ordered Na0.5Li0.5AuF4 (#12), +1.2% biaxial strain in the (001) plane by DFT (r2SCAN) → lowest optical phonon at the zone centre (negative if imaginary) -53.96 cm⁻¹
W5Ta3 (#229) by PET-MAD-S 1.6 (machine-learned potential) → lowest optical phonon at the zone centre (negative if imaginary) 123.4 cm⁻¹
ordered Mg0.5Hg0.5Se0.5Te0.5 (#160) by BEEF-vdW → lowest optical phonon at the zone centre (negative if imaginary) 33.42 cm⁻¹
MgO2 (Pa-3), -4.5% biaxial strain in the (001) plane, other dimensions held by SevenNet-0 (machine-learned potential) → lowest optical phonon at the zone centre (negative if imaginary) 143.6 cm⁻¹
ZnCuScMg (#216) by DFT (PBEsol) → lowest optical phonon at the zone centre (negative if imaginary) 108.4 cm⁻¹, electron-phonon coupling constant λ 0.330, electrons' mean free path at 300 K 8.412 nm
ordered Sc0.5Al0.5N (#129), at 1.5 GPa by DFT (PBEsol) → lowest optical phonon at the zone centre (negative if imaginary) 174.5 cm⁻¹
SnMgF6 (#148) by DFT (PBEsol) → lowest optical phonon at the zone centre (negative if imaginary) 87.66 cm⁻¹
AgAlO2 (P63/mmc), +2.25% uniaxial strain along [1-100] by DFT (PBEsol) → lowest optical phonon at the zone centre (negative if imaginary) 50.84 cm⁻¹, mean lattice thermal conductivity at 300 K 36.03 W/(m K), lattice thermal conductivity across the c axis at 300 K 37.96 W/(m K), lattice thermal conductivity along the c axis at 300 K 32.19 W/(m K), mean lattice thermal conductivity at 300 K with a single isotope of each element 36.48 W/(m K)